Simulation summary

the aqueous cleavage of the Si-O bond of Si(OH)3-OAs(OH)2 (a cluster model of arsenic-doped oxide) by HF with H3O⁺ (extra explicit H2O: 3, etchant: 1 mol/L, preassociated, mechanism: associative) was studied in LC-ωPBE-D3(BJ)/SMD//B3LYP-D4 (remark: this method missed its lab check), where its overall free-energy barrier ΔG‡ (25 °C, largest climb from the reactants or any earlier minimum) equals 53.9 kJ mol⁻¹ and its log10 of the pseudo-first-order Eyring rate constant per bond in s⁻¹ at 25 °C and 1 mol/L preassociated etchant equals 3.4.

the wet-etch reaction in which aqueous OH⁻ breaks the Si-Si bond of silicon modeled as a SiH2(OH)-SiF3 cluster (3 added explicit waters, c(etchant) = 1 mol/L, direct no-adduct path instead of the lowest path located) was studied in ωB97M-V/C-PCM//B3LYP-D4 (remark: this method missed its lab check), where its overall free-energy barrier ΔG‡ (25 °C, largest climb from the reactants or any earlier minimum) equals 52.8 kJ mol⁻¹.

the cleavage of the Si–Si bond in the Si cluster model Si(SiH3)2(OH)-SiH3 by aqueous F⁻ (no further explicit waters, etchant at 1 mol/L, associative path) was studied in PBE0-D3(BJ)/SMD//B3LYP-D4 (remark: this method missed its lab check; with so few waters the separated reactants lie too high, so the etchant seems too reactive), where its overall free-energy barrier ΔG‡ (25 °C, largest climb from the reactants or any earlier minimum) equals 33.3 kJ mol⁻¹ and its log10 of the reaction rate per bond in 1/s from the Eyring equation at 25 °C with 1 M etchant equals 7.0.

the aqueous cleavage of the Si-N bond of Si(NH2)2(OH)-NHSiH3 (a cluster model of silicon nitride) by acetic acid (3 additional explicit waters, etchant concentration 1 mol/L, associative mechanism, alternative to the lowest-energy path located) was studied in r²SCAN-D4/SMD//B3LYP-D4 (remark: this method missed its lab check; ωB97M-V's Si-N barriers are far below those from measured etch rates), where its overall free-energy barrier ΔG‡ (25 °C, largest climb from the reactants or any earlier minimum) equals 58.3 kJ mol⁻¹.

Within LC-ωPBE-D3(BJ)/SMD//B3LYP-D4, the aqueous Ge(OH)3-SnH3 + F⁻ reaction (Ge–Sn cleavage, GeSn cluster model) (3 additional explicit waters, etchant concentration 1 mol/L, associative mechanism, alternative to the lowest-energy path located) (remark: this method missed its lab check) is found to have an overall free-energy barrier ΔG‡ (25 °C, largest climb from the reactants or any earlier minimum) of 139.6 kJ mol⁻¹.

the aqueous NbO(OH)2-ONbO(OH)2 + F⁻ reaction (Nb–O cleavage, Nb2O5 cluster model) (plus 3 explicit H2O, etchant conc. 1 M, route beginning with attachment of the incoming group to the metal) was studied in ωB97M-V/C-PCM//B3LYP-D4 (remark: this method missed its lab check; the metal has fewer neighbors than in many solids, so may react far more easily than its film; the metal may hold too few waters; ωB97M-V's barriers on metals are below measured ones; forms with a further bridge, which can be much lower, were left out), where its overall free-energy barrier ΔG‡ (25 °C, largest climb from the reactants or any earlier minimum) equals 66.2 kJ mol⁻¹ and its log10 of the reaction rate per bond in 1/s from the Eyring equation at 25 °C with 1 M etchant equals 1.2.

Within LC-ωPBE-D3(BJ)/SMD//B3LYP-D4, the aqueous cleavage of the Ge-Si bond of GeH-Si at a corner of a ten-atom cage cut from silicon and capped with H, as on a (111) face, with Si elsewhere (a cluster model of SiGe) by HF (adduct-free direct pathway, 1 M etchant, 3 added explicit waters) (remark: this method missed its lab check; ωB97M-V's barriers for Ge and SiGe are far above those from measured etch rates) is found to have an overall free-energy barrier ΔG‡ (25 °C, largest climb from the reactants or any earlier minimum) of 198.6 kJ mol⁻¹ and a log10 of the reaction rate per bond in 1/s from the Eyring equation at 25 °C with 1 M etchant of -22.0.

Within LC-ωPBE-D3(BJ)/SMD//B3LYP-D4, the cleavage of the Si–Ge bond by aqueous HF2⁻ in the SiH(OH)2-GeH3 cluster model of SiGe (associative attack at 1 molar etchant, with 3 more water molecules included explicitly) (remark: this method missed its lab check; ωB97M-V's barriers for Ge and SiGe are far above those from measured etch rates) is found to have an overall free-energy barrier ΔG‡ (25 °C, largest climb from the reactants or any earlier minimum) of 57.8 kJ mol⁻¹ and a log10 of the reaction rate per bond in 1/s from the Eyring equation at 25 °C with 1 M etchant of 2.7.

the cleavage of the In–N bond by aqueous HF2⁻ in the In(OH)2(H2O)-NHIn(OH)2(H2O) cluster model of InN (plus 3 explicit H2O, etchant conc. 1 M, route beginning with attachment of the incoming group to the metal) was studied in LC-ωPBE-D3(BJ)/SMD//B3LYP-D4 (remark: this method missed its lab check; the metal has fewer neighbors than in many solids, so may react far more easily than its film; the metal may hold too few waters; ωB97M-V's barriers on metals are below measured ones; forms with a further bridge, which can be much lower, were left out), where its overall free-energy barrier ΔG‡ (25 °C, largest climb from the reactants or any earlier minimum) equals 73.8 kJ mol⁻¹ and its log10 of the reaction rate per bond in 1/s from the Eyring equation at 25 °C with 1 M etchant equals -0.1.

Within DLPNO-CCSD(T)/CBS//B3LYP-D4 plus ωB97M-V/SMD solvation, Si nitride Si-N bond cleavage by HF2⁻ (Si(NH2)3-NHSiH3 cluster, aqueous phase) (associative attack at 1 molar etchant, with 3 more water molecules included explicitly) (remark: this method missed its lab check; probably overstates the barrier, as another protonated group would leave first; ωB97M-V's Si-N barriers are far below those from measured etch rates) is found to have an overall free-energy barrier ΔG‡ (25 °C, largest climb from the reactants or any earlier minimum) of 68.2 kJ mol⁻¹ and a log10 of the reaction rate per bond in 1/s from the Eyring equation at 25 °C with 1 M etchant of 0.8.

Within LC-ωPBE-D3(BJ)/SMD//B3LYP-D4, the cleavage of the Ge–Si bond by aqueous OH⁻ in the Ge(SiH3)2F-SiH3 cluster model of SiGe (associative attack at 1 molar etchant, with 3 more water molecules included explicitly) (remark: this method missed its lab check; ωB97M-V's barriers for Ge and SiGe are far above those from measured etch rates) is found to have an overall free-energy barrier ΔG‡ (25 °C, largest climb from the reactants or any earlier minimum) of 141.4 kJ mol⁻¹ and a log10 of the reaction rate per bond in 1/s from the Eyring equation at 25 °C with 1 M etchant of -12.0.

Within ωB97M-V/SMD//B3LYP-D4, the aqueous cleavage of the In-O bond of In(OH)F(H2O)-OIn(OH)2(H2O) (a cluster model of In2O3) by H3PO4 (3 further explicit waters, etchant at 1 mol/L, a path on which the metal first binds the new group) (remark: this method missed its lab check; the metal has fewer neighbors than in many solids, so may react far more easily than its film; the metal may hold too few waters; ωB97M-V's barriers on metals are below measured ones; forms with a further bridge, which can be much lower, were left out) is found to have an overall free-energy barrier ΔG‡ (25 °C, largest climb from the reactants or any earlier minimum) of 46.9 kJ mol⁻¹ and a log10 of the reaction rate per bond in 1/s from the Eyring equation at 25 °C with 1 M etchant of 4.6.

Within r²SCAN-D4/SMD//B3LYP-D4, the aqueous cleavage of the Si-O bond of Si(OSi(OH)3)2(OH)-OSi(OH)3 (a cluster model of SiO2) by acid hydrolysis with H3O⁺ (associative attack at 1 molar etchant, with 3 more water molecules included explicitly) (remark: this method missed its lab check; probably too high, as the hydronium must stay beside the bond) is found to have an overall free-energy barrier ΔG‡ (25 °C, largest climb from the reactants or any earlier minimum) of 91.4 kJ mol⁻¹ and a log10 of the reaction rate per bond in 1/s from the Eyring equation at 25 °C with 1 M etchant of -3.2.

Within r²SCAN-D4/SMD//B3LYP-D4, Si-N bond breaking in silicon nitride (modeled by the cluster Si(OH)3-NH2) by an aqueous F⁻/NH4⁺ etchant (associative alternative to the most favorable pathway found, 1 M etchant as a preformed complex, 3 added explicit waters) (remark: this method missed its lab check; ωB97M-V's Si-N barriers are far below those from measured etch rates) is found to have an overall free-energy barrier ΔG‡ (25 °C, largest climb from the reactants or any earlier minimum) of 30.8 kJ mol⁻¹.

the splitting of the Ge–Ge bond of the SiGe model cluster Ge(GeH3)(SiH3)(OH)-GeH3 with water as both reactant and solvent (direct mechanism in pure water, no adduct, 3 extra explicit H2O) was studied in ωB97M-V/C-PCM//B3LYP-D4 (remark: this method missed its lab check; ωB97M-V's barriers for Ge and SiGe are far above those from measured etch rates), where its overall free-energy barrier ΔG‡ (25 °C, largest climb from the reactants or any earlier minimum) equals 148.7 kJ mol⁻¹ and its lg(k/s⁻¹) per bond from Eyring theory in pure H2O at 25 °C equals -13.3.

Within DLPNO-CCSD(T)/CBS//B3LYP-D4 plus ωB97M-V/SMD solvation, the aqueous cleavage of the Si-O bond of Si(OH)3-OSiH3 (a cluster model of SiO2) by H3PO4 (3 further explicit waters, etchant at 1 mol/L, associative path) (remark: this method missed its lab check) is found to have an overall free-energy barrier ΔG‡ (25 °C, largest climb from the reactants or any earlier minimum) of 77.3 kJ mol⁻¹ and a log10 of the reaction rate per bond in 1/s from the Eyring equation at 25 °C with 1 M etchant of -0.8.

Within ωB97M-V/SMD//B3LYP-D4, the cleavage of the Si–N bond by aqueous OH⁻ in the Si(CH3)(NH2)2-NHSiH3 cluster model of SiCN (3 additional explicit waters, etchant concentration 1 mol/L, associative mechanism, alternative to the lowest-energy path located) (remark: this method missed its lab check; ωB97M-V's Si-N barriers are far below those from measured etch rates) is found to have an overall free-energy barrier ΔG‡ (25 °C, largest climb from the reactants or any earlier minimum) of 81.7 kJ mol⁻¹.

Within r²SCAN-D4/SMD//B3LYP-D4, Ta2O5 etching in water (cluster TaO(OH)2-OTaO(OH)2, Ta-O bond broken by 2 HF) (3 additional explicit water molecules, 1 M preassociated etchant, incoming ligand binds to the metal first) (remark: this method missed its lab check; the metal has fewer neighbors than in many solids, so may react far more easily than its film; the metal may hold too few waters; ωB97M-V's barriers on metals are below measured ones; forms with a further bridge, which can be much lower, were left out) is found to have an overall free-energy barrier ΔG‡ (25 °C, largest climb from the reactants or any earlier minimum) of 68.3 kJ mol⁻¹ and a log10 of the pseudo-first-order Eyring rate constant per bond in s⁻¹ at 25 °C and 1 mol/L preassociated etchant of 0.8.

aqueous-phase Si–N bond breaking by NH3 in silicon nitride modeled by the Si(NH2)3-N(SiH3)2 cluster (3 additional explicit waters, etchant concentration 1 mol/L, associative mechanism, alternative to the lowest-energy path located) was studied in ωB97M-V/C-PCM//B3LYP-D4 (remark: this method missed its lab check; ωB97M-V's Si-N barriers are far below those from measured etch rates), where its overall free-energy barrier ΔG‡ (25 °C, largest climb from the reactants or any earlier minimum) equals 137.7 kJ mol⁻¹.

Within PBE0-D3(BJ)/SMD//B3LYP-D4, N(CH3)4⁺-assisted Si–O cleavage by aqueous OH⁻ in the Si(OSiH3)F2-OSiH3 model of SiO2 (extra explicit H2O: 3, etchant: 1 mol/L, preassociated, mechanism: associative) (remark: this method missed its lab check) is found to have an overall free-energy barrier ΔG‡ (25 °C, largest climb from the reactants or any earlier minimum) of 58.1 kJ mol⁻¹ and a log10 of the pseudo-first-order Eyring rate constant per bond in s⁻¹ at 25 °C and 1 mol/L preassociated etchant of 2.6.

the aqueous cleavage of the Ga-P bond of GaCl2(H2O)-PH2 (a cluster model of GaP) by H3PO4 (3 further explicit waters, etchant at 1 mol/L, a path on which the metal first binds the new group) was studied in LC-ωPBE-D3(BJ)/SMD//B3LYP-D4 (remark: this method missed its lab check; the metal has fewer neighbors than in many solids, so may react far more easily than its film; the metal may hold too few waters; ωB97M-V's barriers on metals are below measured ones), where its overall free-energy barrier ΔG‡ (25 °C, largest climb from the reactants or any earlier minimum) equals 42.5 kJ mol⁻¹ and its log10 of the reaction rate per bond in 1/s from the Eyring equation at 25 °C with 1 M etchant equals 5.3.

Within PBE0-D3(BJ)/SMD//B3LYP-D4, the aqueous cleavage of the Si-H bond of Si(SiH3)3-H (a cluster model of silicon) by HCl (3 further explicit waters, etchant at 1 mol/L, its parts already together, direct path with no adduct) (remark: this method missed its lab check) is found to have an overall free-energy barrier ΔG‡ (25 °C, largest climb from the reactants or any earlier minimum) of 97.3 kJ mol⁻¹ and a log10 of the pseudo-first-order Eyring rate constant per bond in s⁻¹ at 25 °C and 1 mol/L preassociated etchant of -4.3.

Within ωB97M-V/C-PCM//B3LYP-D4, the aqueous oxidation of the Si-Ge bond of SiH(GeH3)(SiH3)-GeH3 (a cluster model of SiGe) by H2O2 (3 further explicit waters, etchant at 1 mol/L, an alternative to the lowest path found, one-step oxidation) (remark: this method missed its lab check; ωB97M-V's barriers for Ge and SiGe are far above those from measured etch rates) is found to have an overall free-energy barrier ΔG‡ (25 °C, largest climb from the reactants or any earlier minimum) of 158.8 kJ mol⁻¹.

Within ωB97M-V/C-PCM//B3LYP-D4, the aqueous cleavage of the Si-N bond of Si(NHSiH3)(OSiH3)(OH)-NHSiH3 (a cluster model of silicon oxynitride) by HF with H3O⁺ (3 further explicit waters, etchant at 1 mol/L, its parts already together, associative path) (remark: this method missed its lab check; ωB97M-V's Si-N barriers are far below those from measured etch rates) is found to have an overall free-energy barrier ΔG‡ (25 °C, largest climb from the reactants or any earlier minimum) of 21.1 kJ mol⁻¹ and a log10 of the pseudo-first-order Eyring rate constant per bond in s⁻¹ at 25 °C and 1 mol/L preassociated etchant of 9.1.